Simulation summary

Compound; Symmetry; Method; Remark; Result
C₈H₁₇BrN₂; P2₁; r²SCAN; -; E_g (r2SCAN, no SOC) 5.22 eV
Cu₂WSe₄; I-42m; r2SCAN+rVV10; -; "m_n* parallel to the (001) plane 1.4 m0; effective electron mass in the c direction 3.2 m0"
SrBi₂ZrO₆; R3; r²SCAN; -; "average Bader volume per Bi atom 19.9 Å^3; average Bader volume per Sr atom 16.8 Å^3; average Bader volume per Zr atom 10.8 Å^3; average Bader volume per O atom 15.2 Å^3"
BaPtSn2Ge; I4mm; r²SCAN; metallic, and in good metals electrons carry most of the heat; "B/G 1.85; longitudinal sound velocity v_L 3.81 km/s; speed of sound (transverse waves) 2.14 km/s; average speed of sound 2.38 km/s; θ_D 242 K; minimum lattice thermal conductivity 0.52 W m⁻¹ K⁻¹"
Mg₅Ni₄Cu; P4/mmm; r²SCAN; -; cell volume per atom 14 Å³/atom
Ba₂MgFe₂B₂P₄O₁₈; P-1; r2SCAN+U; -; "n-type DOS effective mass 23 m0; effective conduction band density of states (300 K) 2.8e+21 per cm³; energy offset of the next same-spin conduction band 0.08 eV; hole effective mass m_h* 49 m0; effective hole mass for density of states calculations 19 m0; effective density of states in the valence band at room temperature 2.1e+21 per cm³"
Sr2Al(CO3)F5; P21/c; r²SCAN; -; hole effective mass along a 2.5 m0
La₄PtAg₃; Pmm2; r²SCAN; -; "Fermi-level DOS projected onto La 5d orbitals (per eV per La atom) 1.22; Fermi-level DOS projected onto La 4f orbitals (per eV per La atom) 0.12; Fermi-level DOS projected onto Pt 5d orbitals (per eV per Pt atom) 0.12; Fermi-level DOS projected onto Ag 4d orbitals (per eV per Ag atom) 0.048"
CaLaRh₂Al₄; Amm2; r²SCAN; -; cell volume per atom 20 Å³/atom
Li₄CrPaO₆; C2; r2SCAN+U; -; "convex hull distance ΔE_hull 36 meV/atom; volumetric mass density 5.49 g/cm^3; SOC-corrected formation energy -2.759 eV atom⁻¹"
K₅PaO₅; C2/m; r²SCAN; -; formation energy from the elements -2.3 eV atom⁻¹
PbPdNpO₆; P-31c; HSE06; -; computed minimum direct band gap 2.36 eV
Rb8CmO6; P-1; r2SCAN+rVV10; -; "Cm spin moment magnitude (with SOC) 5.46 Bohr magnetons; total spin moment (SOC included) 5.87 μB per formula unit"
Rb3Cu2MnBr8; P-3m1; r2SCAN+U+rVV10; -; "Cu local moment -0.26 Bohr magnetons; Mn local moment 4.45 Bohr magnetons"
Na3OsCl8; C222; r2SCAN+rVV10 shifted to the HSE06 gap; -; "long-wavelength limit of the optical refractive index n_∞ 2.19; high-frequency dielectric constant ε_∞ 4.78; refractive index n (λ = 589 nm) 1.90; long-wavelength Δn 0.324; optical birefringence at 589 nm 0.848; E_onset (direct absorption, α = 1/μm) 0.74 eV"
In2Se; Cmcm; r2SCAN+rVV10; -; "44 component of the elastic stiffness tensor in Voigt notation 10.9 GPa; 55 component of the elastic stiffness tensor in Voigt notation 14.8 GPa; 66 component of the elastic stiffness tensor in Voigt notation 45.0 GPa"